{"compound": "WSi2", "space_group": "I4/mmm", "system": "aluminum hopping between interstitial positions", "method": "PBEsol on r²SCAN geometries", "remark": "not checked against measurements", "migration barrier (within the (001) plane) [eV]": 0.92, "upper bound on the migration barrier (in all three dimensions) [eV]": 3.59}
{"compound": "the gas-phase reaction LaCl3(NH2Me) → LaCl3 + MeNH2", "method": "PBE0-D3(BJ)", "La-N distance to the leaving ligand in the reactant [Å]": 2.582, "total Wiberg-Mayer bond order to the leaving ligand": 0.42, "relaxed force constant of the bond that breaks [N/m]": 75, "Bader charge on the leaving ligand in the reactant [e]": 0.10, "electronic dissociation energy to unrelaxed fragments [kJ/mol]": 138}